## Mg2AuGa2 [C2/m]
DFT (r2SCAN) results
density of states N(E) averaged over approximately EF ± 0.4 eV: 0.285 states/eV per atom

## BeO [P42/mnm], As substituting for Be, 1 in 16
hybrid DFT (HSE06) results
calculated width of the largest electronic gap close to EF: 2.232 eV
calculated energy of the lowest unoccupied state relative to the highest occupied state: 2.232 eV
net spin magnetisation per cell: 1 μ_B
largest local magnetic moment (spin contribution): 0.425 μ_B
observed: undoped BeO (wurtzite, P63mc): band gap = 10.59 eV

## Sc2CS [P6_3/mmc, hexagonal], (11-20) surface, 8.5 Å film
N12 results
conduction band minimum below the vacuum level: 3.6 eV

## gold bismuth antimonide AuBi2Sb [R-3m, rhombohedral], (10-10) surface, 5.0 Å film
r²SCAN+D4+SOC results
remark: doubtful: it includes the strain energy of another functional's geometry
surface energy: 0.4 J/m2

## L12 ZrAl3 [Pm-3m], neutral Zr vacancy, 32-atom cell
DFT-PBEsol results
density of states N(E) averaged over approximately EF ± 0.4 eV: 0.343 states/eV per atom

## intermetallic Ti3Ru4Al [Pmmm, orthorhombic], neutral Ti-site vacancy (VTi) (14-fold site), 32-atom cell, from the pure elements
BEEF-vdW results
remark: doubtful: it includes the strain energy of another functional's geometry
E_form: 4.4 eV

## monocalcium aluminate [P2_1/m, monoclinic], (0 1 0) surface, 3.8 Å film
hybrid DFT (HSE06) results
surface energy: 0.9 J/m2

## intermetallic HfTa4Ir5 [P4/mmm, tetragonal], (1 1 0) surface, 6.1 Å film
HSEsol results
E_vac − EF: 4.6 eV

## rubidium vanadium chloride RbVCl6 [C2/m, monoclinic], (0 1 0) surface, 17.2 Å film
DFT (r2SCAN) results
⟨dNN⟩: 2.404 angstrom
height difference between the highest and lowest nuclei in the film: 17.40 angstrom
shortest interatomic distance: 2.229 angstrom

## rubidium lithium silver bromide RbLiAg2Br4 [I222, orthorhombic], neutral Br-site vacancy (VBr), 32-atom cell
DFT (r2SCAN) results
calculated width of the largest electronic gap close to EF: 1.523 eV
calculated energy of the lowest unoccupied state relative to the highest occupied state: 0.000 eV

## SrI2 [Pbca], (010) surface, 15.2 Å film
DFT-PBEsol results
ionization potential (IP): 6.5 eV

## potassium lithium zinc oxide KLiZnO2 [C2/m, monoclinic], Bi substituting for Zn (BiZn), 1 in 6
hybrid DFT (HSE06) results
calculated width of the largest electronic gap close to EF: 1.634 eV
calculated energy of the lowest unoccupied state relative to the highest occupied state: 1.533 eV
net spin magnetisation per cell: 1 μ_B
largest local magnetic moment (spin contribution): 0.353 μ_B

## CsKSiH6 [F-43m, cubic]
PBEsol+D3(BJ) results
me*: 0.45 m₀

## Ga5AlN5As [Cm, monoclinic], P substituting for N (PN) (site 3 of 5), 1 in 15
r²SCAN+D4 results
substitution energy E_sub: 1.7 eV

## intermetallic La2Ir [P-3m1, trigonal]
vdW-DF results
density of states N(E) averaged over approximately EF ± 0.2 eV: 0.909 states/eV per atom
average electron speed at the Fermi level: 3.870 10⁵ m/s

## Pb2CdSSe2 [I4mm, tetragonal]
DFT (r2SCAN) results
lattice parameter a: 4.247 angstrom
unit cell dimension c: 17.70 angstrom

## BaCuCrTeS2 [P2_1/m, monoclinic]
SevenNet-0 (machine-learned potential) results
compression modulus: 48 GPa

## Si4C [I41/amd], (101) surface, 10.4 Å film
DFT (LDA) results
density of states N(E) averaged over approximately EF ± 0.2 eV: 0.270 states/eV per atom

## AgGaSe2O8 [C2/m], neutral Ag-on-Ga antisite, 48-atom cell
r²SCAN-L results
net spin magnetisation per cell: 2 μ_B
largest local magnetic moment (spin contribution): 0.570 μ_B

## intermetallic YPd2Ga, (100) slab, about 7 Å thick, with Si for the outermost Ga
DFT (LDA) results
E_vac − EF: 4.4 eV

## In3As2Sb [Cmc2_1, orthorhombic], (1 1 0) surface, 4.3 Å film
hybrid DFT (HSE06) results
remark: doubtful: it includes the strain energy of another functional's geometry
surface energy: 0.4 J/m2

## MgSc2Si2 [P4/mbm]
PET-OMat-S (machine-learned potential) results
compression modulus: 87 GPa

## La3NTe3 [C2/m, monoclinic]
hybrid DFT (HSE06) results
E_f: -1.8 eV per atom

## palladium phosphide Pd4P [I4_1/a, tetragonal], (1 1 0) surface, 3.6 Å film
DFT (r2SCAN) results
density of states N(E) averaged over approximately EF ± 0.2 eV: 0.559 states/eV per atom